Calculated properties

Q: What does r²SCAN+U give for CrGaO6Sb in P4_2nm, tetragonal?
A: The number of electrons in occupied 4s states per Ga atom is 0.5, the barycentre of the filled part of the Ga 4s band referenced to the valence band edge Ev is -6.26 eV, the number of electrons in occupied 4p states per Ga atom is 0.7, the barycentre of the filled part of the Ga 4p band referenced to the valence band edge Ev is -4.24 eV, the number of electrons in occupied 3d states per Cr atom is 3.9 and the barycentre of the filled part of the Cr 3d band referenced to the valence band edge Ev is -2.96 eV.